First-principles data

Crystal; Symmetry; System; Method; Remark; Result
hexagonal BaAgAs; P63/mmc, #194; Ag_{Ba}; r2SCAN+rVV10 with HSE06 band edges; -; "trap level Et − Ev (−1/0) 0.01 eV; trap depth Ec − Et (−1/0) 0.68 eV"
triclinic C16H14FeN6S4(10-1) surface; P-1, #2; terminated by S over S (out of CS), C (out of CS), H, C and H3N, from the bulk band edges; HSE06; -; electron affinity χ 4.1 eV
nowackiite (Cu6Zn3As4S12); -; v_{S}, Wyckoff site 9b, x = 0.19, y = 0.13, z = 0.75; DD-RSH-CAM; -; "trap level Et − Ev (0/+1) 0.71 eV; trap depth Ec − Et (0/+1) 1.24 eV"
Ti2O(PO4)2; P-1; N on O's site, site 2i at 0.1 0.24 0.21, in the growth that favours it most; r2SCAN with HSE06 band edges; -; formation energy with the Fermi level at midgap 2.35 eV
Sb0.5Bi1.5Se3; Pnma; random alloy; r2SCAN+rVV10; -; average volume per atom 28 Å³ per atom
Ba3BAsS7; Pnma; (001) surface, ending in half a plane of S over As, from the bulk band edges; HSE06; -; electron affinity χ 3.8 eV
CdTe; P6422; In on Cd's site, in the growth that favours it most; r2SCAN+rVV10 with HSE06 band edges; -; formation energy with the Fermi level at midgap 0.10 eV
orthorhombic-I HfO2; Pbca, #61; S_{O}, crystallographic site 8c, frac. coords. [0.13, 0.71, 0.37]; DD-RSH-CAM; further charges may be stable; "trap level Et − Ev (+2/+4) 2.15 eV; trap depth Ec − Et (+2/+4) 4.85 eV; trap level Et − Ev (0/+2) 2.72 eV; trap depth Ec − Et (0/+2) 4.28 eV"